Formula  System  Theory  Remark  Average site energy over all O sites, referenced to the lowest-energy configuration found, q = +1 [eV]  Site-to-site energy standard deviation over all O sites, charge +1 [eV]
H interstitial in an amorphous In-Si mixed oxide (In:Si = 14:1 by moles of metal)  model 4 (152 atoms/cell)  r2SCAN meta-GGA  a learned potential made the glass; not checked against measurements  0.67  0.38